Computed values

r²SCAN+D4 run on SiTeS (P21/c) finished: shear modulus = 11 GPa, Young's modulus E = 26 GPa
r2SCAN run on chromium(III) sulfide (P-31c) finished: shear modulus = 55 GPa, Young's modulus E = 132 GPa
r²SCAN+U run on F₄FeZn (Cmmm) finished: shear modulus = 35 GPa, Young's modulus E = 96 GPa
r2SCAN run on Hf₅N₅O₂ (C2/m) finished: shear modulus = 144 GPa, Young's modulus E = 364 GPa
r²SCAN+rVV10 run on MgCdTe2 (R3m) finished: shear modulus = 13 GPa, Young's modulus E = 36 GPa
r²SCAN+rVV10 run on K2SnAs2S6 (P-3) finished: shear modulus = 19 GPa, Young's modulus E = 48 GPa
r²SCAN+U run on MnO₉Sr₃Ti₂ (P-3m1) finished: shear modulus = 124 GPa, Young's modulus E = 305 GPa
r²SCAN+rVV10 run on Ag₃Cs₃P₂ (R-3m) finished: shear modulus = 9 GPa, Young's modulus E = 25 GPa
r2SCAN run on sodium thiocyanate (Pnma) finished: shear modulus = 8 GPa, Young's modulus E = 21 GPa
r2SCAN run on CoFe₄V (P3m1) finished: shear modulus = 106 GPa, Young's modulus E = 262 GPa
r2SCAN run on WRu4Ga3 (R-3m) finished: shear modulus = 108 GPa, Young's modulus E = 284 GPa
r²SCAN+rVV10 run on Mg₄MnSe₅ (I-4) finished: shear modulus = 16 GPa, Young's modulus E = 45 GPa